DFT results

tetragonal Al2Ga2P2AsSb (P-4), superlattice, 2/2 stacking by GFN1-xTB (tight binding) → elastic Debye temperature 321.7 K
TaNbCN (Pmma), 1 + 1 superlattice by PET-OMat-S (machine-learned potential) → elastic Debye temperature 541.4 K
orthorhombic Ga2AlInSb4 (Pmm2), superlattice, 1/1 stacking by DFT (PBE) (remark: doubtful) → elastic Debye temperature 218.4 K
orthorhombic HfGeO4 (Cmmm) by SevenNet-l3i5 (machine-learned potential) → elastic Debye temperature 551.3 K